Simulation summary

At the LDA level, the (001) surface of Ti3O5 (Cmcm) (9.7 Å film) shows a surface energy of 1.34 J/m2.
According to PET-OMat-S (machine-learned potential), the (10-11) surface of rhombohedral GeSb2Te4 (R-3m) (3.7 Å film) has a surface energy of 0.28 J/m2.
At the r²SCAN level, the (101) surface of MnSn2 (I4/mcm) (4.1 Å film) (remark: doubtful: it includes the strain energy of another functional's geometry) shows a surface energy of 0.59 J/m2.
At the SevenNet-0 (machine-learned potential) level, the (11-20) surface of AlB2-type B2Mo (10.6 Å film) shows a surface energy of 1.11 J/m2.
At the PBEsol level, the (0 1 0) surface of monoclinic As5Ga3In2 (Cm) (6.2 Å film) shows a surface energy of 0.64 J/m2.
According to r2SCAN+SOC, the (0001) surface of Nb3S4 (P63/m) (6.7 Å film) (remark: doubtful: it includes the strain energy of another functional's geometry) has a surface energy of 1.12 J/m2.
According to PBEsol, the (1 1 0) surface of tetragonal Al2Ru (I4/mmm) (8.8 Å film) has a surface energy of 1.97 J/m2.
At the PBE level, the (0 1 0) surface of monoclinic C6Ti2VZr3 (C2/m) (14.3 Å film) shows a surface energy of 3.09 J/m2.
According to MACE-MPA-0 (machine-learned potential), the (0 1 0) surface of orthorhombic Al2AsP (Pmc2_1) (20.4 Å film) has a surface energy of 0.63 J/m2.
According to LDA, the (0001) surface of hexagonal IrMn3 (P6_3/mmc) (4.0 Å film) (remark: doubtful: it includes the strain energy of another functional's geometry) has a surface energy of 3.44 J/m2.
At the PBEsol level, the (11-20) surface of rhombohedral AgAl (R-3m) (4.4 Å film) (remark: doubtful: it includes the strain energy of another functional's geometry) shows a surface energy of 1.21 J/m2.
According to PBE, the (1 1 0) surface of white tin (Sn) (8.2 Å film) (remark: doubtful: it includes the strain energy of another functional's geometry) has a surface energy of 0.47 J/m2. In experiments on Sn (I41/amd), the mean surface energy is 0.685 J/m² (in Sn vapour, wire stretching).
At the PBEsol level, the (1 1 1) surface of L12 AlZr3 (10.0 Å film) shows a surface energy of 1.90 J/m2.
At the PBE level, the (1 1 0) surface of zinc-blende SeZn (4.0 Å film) (remark: doubtful: it includes the strain energy of another functional's geometry) shows a surface energy of 0.24 J/m2. In the lab, it shows a surface energy of 0.6 J/m² ((110) face, fracture energy, fracture experiments).
At the SevenNet-0 (machine-learned potential) level, the (11-20) surface of rhombohedral AlCu2InO4 (R-3m) (4.6 Å film) shows a surface energy of 0.79 J/m2.
According to PET-OMat-S (machine-learned potential), the (0001) surface of trigonal Te (P3_121) (9.9 Å film) has a surface energy of 0.32 J/m2.
According to PBEsol, the (0 1 0) surface of monoclinic GeSnTe2 (Cm) (8.6 Å film) has a surface energy of 0.32 J/m2.
According to PBE+D3(BJ), the (1 1 0) surface of orthorhombic N2OSi2 (Cmc2_1) (14.2 Å film) (remark: doubtful: it includes the strain energy of another functional's geometry) has a surface energy of 2.04 J/m2.
At the r2SCAN+SOC level, the (0 1 0) surface of orthorhombic NiPtSi2 (Pmc2_1) (5.8 Å film) (remark: doubtful: it includes the strain energy of another functional's geometry) shows a surface energy of 2.19 J/m2.
According to LDA, the (11-20) surface of hexagonal MnTe (P6_3/mmc) (4.0 Å film) has a surface energy of 0.63 J/m2.
At the PBEsol level, the (1 0 0) surface of orthorhombic GaLiS2 (Pmn2_1) (9.5 Å film) shows a surface energy of 0.40 J/m2.
At the PBE level, the (0001) surface of CrSi2-type HfSn2 (7.7 Å film) shows a surface energy of 1.17 J/m2.
According to PBE+D3, the (110) surface of thortveitite-type Cd2As2O7 (C2/m) (16.4 Å film) (remark: doubtful: it includes the strain energy of another functional's geometry) has a surface energy of 0.51 J/m2.
According to PBE, the (1 0 0) surface of tetragonal GeO2 (11.2 Å film) has a surface energy of 0.82 J/m2.
At the WC level, the (10-10) surface of rhombohedral InN2Sc (R-3m) (3.7 Å film) (remark: doubtful: it includes the strain energy of another functional's geometry) shows a surface energy of 1.84 J/m2.
At the SevenNet-0 (machine-learned potential) level, the (0 0 1) surface of tetragonal HLi4N (I4_1/a) (4.9 Å film) shows a surface energy of 0.64 J/m2.
According to r²SCAN, the (10-10) surface of rhombohedral C2NbTi (R-3m) (3.6 Å film) (remark: doubtful: it includes the strain energy of another functional's geometry) has a surface energy of 2.94 J/m2.
At the PET-MAD-S 1.6 (machine-learned potential) level, the (11-20) surface of rhombohedral CNTi2 (R-3m) (7.6 Å film) shows a surface energy of 3.59 J/m2.
At the PW91 level, the (11-20) surface of TiSiC2 (P3m1) (8.0 Å film) (remark: doubtful: it includes the strain energy of another functional's geometry) shows a surface energy of 1.93 J/m2.
According to SevenNet-l3i5 (machine-learned potential), the (001) surface of ZrTa2C3 (Immm) (4.8 Å film) has a surface energy of 3.27 J/m2.
According to MEAM (force field), the (1 1 0) surface of L10 CoNi (10.3 Å film) has a surface energy of 1.97 J/m2.
According to PBE, the (11-20) surface of hexagonal BaCuP (P6_3/mmc) (4.1 Å film) (remark: doubtful: it includes the strain energy of another functional's geometry) has a surface energy of 0.71 J/m2.